DFT results

crystal	space group	case	method	remark	result
Sr3NiIrO6	R-3c	neutral Ir interstitial, 44-atom cell, from the pure elements	DFT (PBEsol)	doubtful: the cells may be in different spin or electronic states, so their differences needn't come from the stated change	defect formation energy 3.14 eV
PtRb<sub>2</sub>As<sub>2</sub>(100) surface	Cmcm	13.2 Å film	HISS	-	electron affinity 1.82 eV
CdHgZn3Te5	R3m	-	DFT (PBEsol)	-	bulk modulus 46 GPa
Hg<sub>3</sub>Cd<sub>3</sub>S<sub>5</sub>Se	P1	neutral cadmium monovacancy (V<sub>Cd</sub>) (site 2 of 3), 36-atom cell, from the pure elements	r2SCAN meta-GGA	-	defect formation energy 3.75 eV
RuScK<sub>2</sub>O<sub>6</sub>	Fm-3m	neutral scandium-on-ruthenium antisite (Sc<sub>Ru</sub>), 40-atom cell, from the pure elements	mBEEF	doubtful: it includes the strain energy of another functional's geometry	defect formation energy -0.77 eV
InCuAgAu	P3m1	neutral silver monovacancy (V<sub>Ag</sub>), 36-atom cell, from the pure elements	r2SCAN meta-GGA	doubtful: the cells may differ in a second way, such as a distortion that only some of them made, so their differences needn't come from the stated change	defect formation energy 0.57 eV
Os<sub>2</sub>Mn<sub>2</sub>V<sub>3</sub>Ta	I4mm	-	r2SCAN meta-GGA	-	energy of formation -0.23 eV per atom
ordered Zr<sub>0.5</sub>Ti<sub>1.5</sub>Ge	Fmm2	-	rMS-RPBEl	doubtful: it includes the strain energy of another functional's geometry	energy of formation -0.64 eV per atom
In2Ga2SnO8	P-1	Al substituting for In, 1 in 4	GW (G0W0 from r2SCAN)	-	theoretical widest gap near the Fermi level 3.533 eV; theoretical gap between filled and empty levels 3.533 eV
MnSc<sub>3</sub>S<sub>6</sub>	R3	yttrium substituting for scandium (Y<sub>Sc</sub>) (site 1 of 3), 1 in 9	r2SCAN meta-GGA	-	density of states within about 0.4 eV of the Fermi level 0.254 states/eV per atom; spin polarisation near the Fermi level 98.55 %; net spin moment of the cell 12 μB; largest spin moment on one atom 4.048 μB
InBiTe<sub>3</sub>	P2<sub>1</sub>/m	two-dimensional (2D) nanosheet, 2 layers	HSE06+D3	-	electron affinity 4.48 eV
Ga<sub>6</sub>Te<sub>3</sub>SeS<sub>2</sub>	Cm	aluminum substituting for gallium (Al<sub>Ga</sub>) (site 4 of 6), 1 in 18	r2SCAN+D3(BJ)	-	lattice constant a 17.72 Å; lattice constant b 3.878 Å; lattice constant c 10.12 Å; mean distance from the doped site to its 4 nearest neighbours 2.582 Å; change in volume per atom 0.241 %
Al<sub>2</sub>GaIn<sub>5</sub>N<sub>2</sub>P<sub>6</sub>	Cm	-	HSE06 hybrid DFT	doubtful: it includes the strain energy of another functional's geometry	energy of mixing from Ga3AlNP3 and In3AlNP3 in the R3m structure -24.26 meV/atom
SnZrHfSe<sub>6</sub>	R3	two-dimensional (2D) nanosheet, 1 layer	r2SCAN-L	-	ionization potential 5.96 eV
La4InTe3	I4/mmm	neutral Te vacancy (site 1 of 2), 32-atom cell, from the pure elements	r2SCAN+D3(BJ)	-	defect formation energy 4.83 eV
Fe<sub>4</sub>NbZr	F-43m	-	r2SCAN meta-GGA	-	net moment 1.16 μB per atom
MnRbFrF<sub>5</sub>	Pmmm	germanium substituting for manganese (Ge<sub>Mn</sub>), 1 in 4	RS-DDH	-	theoretical widest gap near the Fermi level 4.735 eV; theoretical gap between filled and empty levels 4.735 eV; net spin moment of the cell 5 μB; largest spin moment on one atom 4.634 μB
NiSc<sub>7</sub>Cl<sub>12</sub>	R-3	calcium substituting for scandium (Ca<sub>Sc</sub>) (next to 6 Cl), 1 in 14	DFT (PBEsol)	-	theoretical widest gap near the Fermi level 0.245 eV; theoretical gap between filled and empty levels 0.070 eV
AlInSe<sub>3</sub>	R3m	two-dimensional (2D) nanosheet, 1 layer	r2SCAN+D3(BJ)	doubtful	ionization potential 6.52 eV
ordered ZnS<sub>0.25</sub>Te<sub>0.75</sub>	Cm	-	SevenNet-l3i5 (machine-learned potential)	-	shear modulus (Hill average) 19.68 GPa; Young's modulus (Hill average) 52.06 GPa; Poisson's ratio (Hill average) 0.323
NiCu<sub>2</sub>Co<sub>2</sub>	C2/m	-	rev-vdW-DF2	-	net moment 0.74 μB per atom
AlCo<sub>2</sub>MnSc<sub>2</sub>	C2/m	-	mBEEF	-	density of states within about 0.4 eV of the Fermi level 0.808 states/eV per atom; spin polarisation near the Fermi level -29.27 %; largest spin moment on one atom 2.971 μB
Cd2Sn2S3Te	P4mm	-	BEEF-vdW	-	density of states within about 0.4 eV of the Fermi level 0.153 states/eV per atom
Ag2MnSiS4	I-42m	-	r2SCAN meta-GGA	doubtful: two programs disagree under PBEsol	mean electron mass 0.79 electron masses